Simulation summary

Q: What does r2SCAN+U give for KBaFeF6 (space group P312, no. 149)?
A: The E_form is -3.2 eV per atom.

Task: estimate the r2SCAN+rVV10 shifted to the HSE06 gap result for ScInBr4 (space group C2/m, no. 12).
Answer: calculated optical absorption onset relative to Eg 0.67 eV, photon energy at which the direct absorption coefficient reaches 10 μm⁻¹ 3.28 eV, direct-transition absorption coefficient α(589 nm) 0.00 per μm and ideal solar cell efficiency for a 0.5 μm thick absorber with direct absorption only 6.2 %

Q: What does DFT (r2SCAN) give for Co6Ge2Si (space group Amm2, no. 38)?
A: The plasma frequency is 2.16 eV, the square root of the mean-square Fermi velocity is 2.17 ×10⁵ m/s, the λ × ρ0 is 23.7 ×10⁻¹⁶ Ω m², the plasma frequency along the direction where it is lowest is 1.34 eV, the maximum plasma frequency is 3.23 eV and the product of bulk resistivity and mean free path (ρ0λ) along the optimal axis is 10.7 ×10⁻¹⁶ Ω m².

Task: estimate the DFT (r2SCAN) result for Ag2BO2F (space group Cmcm).
Answer: hole eff. mass (b direction) 2.8 mₑ, hole effective mass along a 3.5 mₑ and effective mass of holes in the c direction 5.3 mₑ

Task: estimate the r2SCAN+rVV10 result for RbTl2BrF2 (space group P2_1/m, no. 11).
Answer: energy separation between the two highest valence bands 0.26 eV

Q: What does DFT (r2SCAN) give for RbAg2TiF8 (space group P-1, no. 2)?
A: The zz component of the Ti electric-field-gradient tensor in its principal axis system is 1.24 ×10²¹ V/m², the EFG asymmetry (Ti) is 0.97, the magnitude of the Ti quadrupole coupling constant is 7.40 MHz and the frequency of the uppermost Ti NQR line is 1.42 MHz.

Q: What does DFT (r2SCAN) give for Sr3MgGe2O8 (space group C2/c, no. 15)?
A: The V/N is 14 Å^3/atom.

Q: What does r2SCAN+U+rVV10 give for V3OI7 (space group P3m1, no. 156)?
A: The VB effective density of states at room temperature is 5.9e+19 cm⁻³, the E(VB) − E(VB−1) in the spin channel of the valence-band maximum is 0.00 eV and the E_VBM − E_VBM(opposite spin) is 0.12 eV.

Task: estimate the DFT (r2SCAN) result for Fe5Ir (space group Cmmm, no. 65).
Answer: ε′(633 nm) -1.9 and ε″(633 nm) 22

Task: estimate the DFT (r2SCAN) result for Sr3Th3PuN8 (space group R-3m, no. 166).
Answer: E_form -1.4 eV per atom

Q: What does DFT (r2SCAN) give for RaFe2S3 (space group Amm2)?
A: The zz component of the Fe electric-field-gradient tensor in its principal axis system is 5.33 ×10²¹ V/m² and the EFG asymmetry (Fe) is 0.69.

Task: estimate the DFT (r2SCAN) result for Sc4AuZnGa2 (space group R-3m, no. 166).
Answer: magnitude of the Ga quadrupole coupling constant 0.899 MHz and frequency of the uppermost Ga NQR line 0.449 MHz

Q: What does r2SCAN+U give for Cu2Mn(AsO4)2 (space group P-1)?
A: The electron DOS mass mde is 4.6 mₑ, the effective density of states for electrons at room temperature is 2.5e+20 cm⁻³, the CB1–CB2 separation within the CBM spin channel is 0.00 eV, the hole effective mass is 3.7 mₑ, the density-of-states mass md* for holes is 6.2 mₑ and the VB effective density of states at room temperature is 3.9e+20 cm⁻³.

Q: What does DFT (r2SCAN) give for Ta2VB2 (space group P4/mbm, no. 127)?
A: The electronic density of states at the Fermi level N(EF) is 0.29 per eV per atom.

Q: What does DFT (r2SCAN) give for Sc3Rh2Ga9 (space group Immm)?
A: The ρλ along the worst axis is 27.0 ×10⁻¹⁶ Ω m².

Q: What does r2SCAN+U give for CeNiPuO6 (space group P-31c, no. 163)?
A: The site-resolved magnetic moment (Ce) is 0.09 μ_B, the site-resolved magnetic moment (Ni) is 1.65 μ_B, the site-resolved magnetic moment (Pu) is 2.07 μ_B and the site-resolved magnetic moment (O) is -0.04 μ_B.